| formula | space group | case | functional | remark | result |
|---|---|---|---|---|---|
| [Zr(NCS)(OH)3(H2O)2](aq) | - | distorted octahedral, singlet, ligand bound by 1 N; ligand, in any protonation state: thiocyanate | ωB97M-V/SMD//B3LYP-D4 with no outer waters | - | Zr-N(ligand) bond order (Wiberg) 0.47; lowest Zr–OH WBI 0.84; largest Wiberg index between zirconium and any coordinated OH⁻ 0.90; Zr–O(H2O) WBI 0.28 |
| polar o-HfO2 co-doped on the cation sublattice with Gd (6.25%) and Ta (6.25%) | - | stress-free cell, one SQS of composition Hf28Gd2Ta2O64, uniform +P to -P reversal, polar ↔ spacer layers | r²SCAN+rVV10 | - | average displacement of the anions with respect to the cations 0.573 Å; path-averaged dynamical charge of the anion -1.95 e |
| reaction Cu(acac)2* → Cu(CH3C(O)CHC(CH2)O)(acac)* + H* on Al-terminated θ-CuAl2(001) precovered with 5.5 CH3 per nm² | - | 1.83 nm² cell, acac: acetylacetonate | rev-vdW-DF2 | the surface itself rearranges; the layer rearranges into a higher form than its reference, and a lower one may exist | C-H separation at the saddle point for the dissociating bond 1.63 Å; magnitude of the imaginary frequency at the transition state in the rigid-slab approximation 981 cm⁻¹; q_ads(TS), net Bader charge -3.05 e; ΔZPE‡ (forward) -0.16 eV |
| α-cristobalite SiO2(101) with 4.9 single silanols per nm² | - | band of the O-H stretch of OH bonded to Ru and Si (one mode per cell) at the reacting site after the step O-H* + RuCp2 → O-Ru(C5H5)* + CpH, 1.6 nm² cell | GGA-PBEsol | such values missed their lab check in r2SCAN+rVV10; the product may have lower forms | harmonic frequency 3694 cm⁻¹ |
| interstitial F in amorphous In-Ga-Zn oxide (In:Ga:Zn = 2:3:1) | - | at a site where it rests at charge -1 as a fluoride ion, with F bonded to In at 2.08 Å, In at 2.14 Å, In at 2.63 Å, Fermi level at the conduction band minimum, against ½F2 | r²SCAN | a learned potential made the glass; not checked against measurements; one site in one model | ΔEf (charge -1) -3.22 eV |
| gaseous BiH3 | - | name: bismuth trihydride | PBE0-D3(BJ)//ωB97X-D3(BJ) | not checked against measurements; the ion is at best metastable | EA_adiab -0.29 eV; first VDE of the corresponding monoanion 0.75 eV |
| ZrAu3 | Pmmn | (010) top surface, current along [100], single crystal with fully diffuse surfaces, with the a axis shorter than b | r²SCAN + a Boltzmann size-effect model | not checked against measurements; its bulk resistivity comes from a calculation that missed its lab check | electrical resistivity as a 5 nm thin film at 295 K 62.1 μΩ-cm; electrical resistivity as a 10 nm thin film at 295 K 46.1 μΩ-cm; electrical resistivity as a 20 nm thin film at 295 K 38.5 μΩ-cm |
| clean TiN(100) surface | - | bis(cyclopentadienyl)ruthenium adsorbed on a full inhibitor layer of butanethiol (bound by BuSH → C4H9S* + ½ H2; 5.6 per nm²), less one molecule per cell,, surface cell area 1.78 nm² | transition-state theory on rev-vdW-DF2//r²SCAN+rVV10 | not checked against measurements; the reference layer relaxed to a lower form; with estimated vibrations | Arrhenius activation energy for molecular desorption (250 °C) 0.35 eV; log10 of the molecular desorption rate constant in s⁻¹ at 150 °C 12.1; log10 of the molecular desorption rate constant in s⁻¹ at 250 °C 12.9 |
| monoclinic HfO2 | P21/c | Pb on Hf's site, in its lowest form at each charge | HSE | the supercell may bias an open shell's anisotropy; not checked against measurements | defect level E(+1/0) − Ev, hydrostatic strain with ΔV/V₀ = -1.5% 0.236 eV; defect level E(+1/0) − Ev, hydrostatic strain with ΔV/V₀ = +1.5% 0.266 eV; CTL (+1/0) referenced to the valence band edge, -2% in-plane biaxial strain on (001) 0.268 eV; CTL (+1/0) referenced to the valence band edge, +2% in-plane biaxial strain on (001) 0.284 eV; defect level E(+1/0) − Ev, uniaxially stressed along [100] to -1% strain 0.258 eV; defect level E(+1/0) − Ev, uniaxially stressed along [100] to +1% strain 0.244 eV |
| a-InGaZnO4 (6.9 OH/nm²) | - | Ga atom (bonded to 3 C, and to O of the surface) of intact adsorbed GaMe3, adsorption density 0.86 nm⁻² | r²SCAN ΔSCF on r²SCAN+rVV10 geometries | its lab check passed, but had no case like this; one small patch, and a learned potential made the glass; the surface is metastable, as it has a lower form; at best metastable, as a reacted form is lower | Ga 2p3/2 CLS relative to the substrate component -0.66 eV; Ga 2p3/2 XPS shift due to initial-state effects, measured from the substrate's own peak -0.71 eV; Ga 2p3/2 final-state shift vs. the substrate line 0.05 eV |
| single HF molecule on a free-standing h-BN monolayer with a pore formed by removing one six-membered ring and passivating each of the 6 edge atoms with one H | - | - | transition-state theory on HSE06-D3(BJ) on r²SCAN+rVV10 geometries | not checked against measurements; rough, by a factor of ten or more; no tunnelling | log10 of the through-sheet barrier-crossing rate (s⁻¹ per pore, from the gas phase at 1 bar, 25 °C) -6.6; log10 of the through-sheet barrier-crossing rate (s⁻¹ per pore, from the gas phase at 1 bar, 400 °C) 0.0 |
| gas-phase reaction SiPh(OMe)3 → Si(OMe)3 + Ph | - | - | a collision-limit estimate on ωB97M(2)//PBE0-D3(BJ) | not checked against measurements | log10 of the upper-bound first-order rate constant (s⁻¹) in the high-pressure limit at 200 °C -30.5; log10 of the upper-bound first-order rate constant (s⁻¹) in the high-pressure limit at 300 °C -21.7; log10 of the upper-bound first-order rate constant (s⁻¹) in the high-pressure limit at 400 °C -15.5 |
| non-crystalline HfO2 confined between the (001) faces of two TiN electrodes | - | N atom (bonded to 6 Ti at 2.11 to 2.13 Å; 4.2 Å into the electrode from the electrode's outer plane) in a stack | r²SCAN ΔSCF | atoms' shifts narrowly missed their lab check; one small model of the interface; the stack has a lower, rebuilt form | EB(N 1s) relative to EF, calibrated to one measured peak 397.13 eV; N 1s core-level shift relative to the mean binding energy inside the electrode 0.00 eV |
| Ge(100)-(2×1) with two H atoms per dimer, one at each end | - | Mo atom (in ClMoO2; bonded to 2 O and Cl, and to Ge of the surface) of the adsorbed product of the step Ge-H* + MoO2Cl2 → Ge-MoO2Cl* + HCl, adsorption density 0.78 nm⁻² | r²SCAN ΔSCF on r²SCAN+rVV10 geometries | not checked against measurements; the product may have lower forms; less sure for a transition metal in a compound | Mo 3d5/2 core-level shift excluding final-state screening (vs. Mo coordinated to 2 O and 2 Cl in MoO2Cl2 gas) -1.34 eV |
| gaseous Co(CO)(NO)(PH3) | - | name: carbonyl(nitrosyl)(phosphine)cobalt | binary-encounter-Bethe (BEB) theory on Hartree-Fock orbitals with an ωB97M-V threshold | not checked against measurements; its ionization threshold is unsure; Hartree-Fock's electronic state may differ from DFT's; spin-contaminated | Maxwellian-averaged ionization rate coefficient at an electron temperature of 2 eV 4.2e-16 m³/s; Maxwellian-averaged ionization rate coefficient at an electron temperature of 3 eV 2.4e-15 m³/s; Maxwellian-averaged ionization rate coefficient at an electron temperature of 5 eV 1.4e-14 m³/s; Maxwellian-averaged ionization rate coefficient at an electron temperature of 10 eV 7e-14 m³/s |
| 5-atom Au cluster on clean W2N(001) in the tetragonal β-Mo2N structure type | - | non-reacted adsorption configuration | GGA-PBEsol | the same calculation in r2SCAN+rVV10 missed its lab check; the surface is metastable, as it has a lower form | energy of the heaped or upright form less the flat-lying form 2.23 eV |